{"formula": "MnB2", "sg": "P6/mmm", "xc": "LDA+SOC", "remark": "not the ground state", "density of states within about 0.4 eV of the Fermi energy [states/eV per atom]": 0.407, "largest single-site spin moment (m_max) [μB]": 1.607, "largest orbital moment magnitude on any atom [μB]": 0.002, "measured": "ordered moment 2.6 μB (for Mn, 77 K)"}